Crystal  Space group  Case  Theory  Remark  Result
Fe2CoAlC  P4/mmm  external pressure of 6 GPa  PBEsol  -  net magnetic moment μ 0.29 μB per atom
Zr27O49  P3m1  (11-20) in-plane biaxial strain of +1.6%  r²SCAN  -  length of lattice vector a 3.609 Å; unit-cell parameter c 80.86 Å; calculated density 6.007 g/cm³; mean nearest-neighbour (NN) spacing 2.173 Å; minimum first-shell coordination distance d_min of O 2.098 Å; distance from O to its farthest first-shell neighbor 2.617 Å
ordered Mg0.375Cd0.25Zn0.375S  Cm  external pressure of 12 GPa  PBEsol  -  mean atomic volume 19.0 A^3/atom
SrY4Se5  R-3m  -  PET-OMAD-S (machine-learned potential)  -  incompressibility 73 GPa
InPbTe2  P4/mmm  -  r²SCAN  doubtful  average Fermi velocity 5.795 10⁵ m/s
K2Hf2O5  C2/m  -  TPSS  -  mean atomic volume 18.6 A^3/atom
AgPO3  R-3  -  PET-OMat-S (machine-learned potential)  -  second-order elastic constant C44 17.16 GPa; Hill-averaged Poisson ratio 0.323
ordered Zr3Co2Si1.5Ge1.5  Amm2  -  BEEF-vdW  -  electronic DOS in a window of about ±0.4 eV centered on the Fermi energy 0.803 states/eV per atom
Pb3ZnSe4  P-43m  -  r²SCAN  -  length of lattice vector a 6.539 Å; calculated density 5.956 g/cm³; mean nearest-neighbour (NN) spacing 2.670 Å
Sr2AgO2Br  R-3m  -  r²SCAN  -  length of lattice vector a 4.021 Å; unit-cell parameter c 29.92 Å; calculated density 4.697 g/cm³; mean nearest-neighbour (NN) spacing 2.365 Å
CuHg2AlTe4  Pmn2_1  uniaxial [100] strain of -1%  PBEsol  -  E_onset (α = 10 μm⁻¹) 1.706 eV; optical reflectivity at a wavelength of 589 nm 41.27 %; real part of the complex refractive index at 589 nm 4.033; optical constant k at λ = 589 nm 1.462; real part of the complex refractive index at 193 nm 1.343; optical constant k at λ = 193 nm 2.098
Fe2Mg2OTe3  P-4m2  parallel spins  HSE06  -  maximum site-projected spin moment 3.490 μB